Calculated properties

formula  symmetry  theory  bulk modulus [GPa]
LaAuCd  P6̄2m  r²SCAN  74
Ta₂VWN₆  Pmm2  r²SCAN  331
CrRuRhSb  F4̄3m  r²SCAN  203
Ba₂CrO₃I  P4/nmm  r2SCAN+rVV10  47
BrF₃  Cmc2₁  r2SCAN+rVV10  19
SbO2F  Pnma  r2SCAN+rVV10  60
VMnFeSi  P4/nmm  GGA-PBE  254
Nb₂Pd₂In  P4/mbm  r²SCAN  170